DFT results

We ran r²SCAN-D4//ωB97X-D3(BJ) on the gas-phase dissociation MoCl4(OH) → MoCl3(OH) + Cl (remark: not checked against measurements) and found that its bond dissociation energy at 0 K is 2.49 eV. We ran r²SCAN-D4//ωB97X-D3(BJ) on the gas-phase dissociation SnMe(NH2)3 → Sn(NH2)3 + CH3 (remark: not checked against measurements) and found that its bond dissociation energy at 0 K is 2.40 eV. When the gas-phase dissociation Ta(O)Me2 → TaMe2 + O is calculated with ωB97M-V//ωB97X-D3(BJ) (remark: not checked against measurements), the bond dissociation energy at 0 K is 8.13 eV. We ran r²SCAN-D4//ωB97X-D3(BJ) on the vapor-phase elimination of atomic I from BaI2 to give BaI (remark: not checked against measurements) and found that its bond dissociation energy at 0 K is 3.84 eV. We ran B2GP-PLYP-D3(BJ)//ωB97X-D3(BJ) on the gas-phase dissociation AlH2(NMe2) → AlH(NMe2) + H (remark: not checked against measurements) and found that its bond dissociation energy at 0 K is 3.57 eV. When the gas-phase dissociation SeH(OiPr) → Se(OiPr) + H is calculated with PBE0-D3(BJ)//ωB97X-D3(BJ) (remark: not checked against measurements), the bond dissociation energy at 0 K is 2.84 eV. We ran PBE0-D3(BJ)//ωB97X-D3(BJ) on the gas-phase dissociation AlHMe2 → AlHMe + CH3 (remark: not checked against measurements) and found that its bond dissociation energy at 0 K is 3.38 eV. When the gas-phase dissociation GaF3(py) → GaF2(py) + F (py: pyridine) is calculated with ωB97M-V//ωB97X-D3(BJ) (remark: not checked against measurements), the bond dissociation energy at 0 K is 5.63 eV.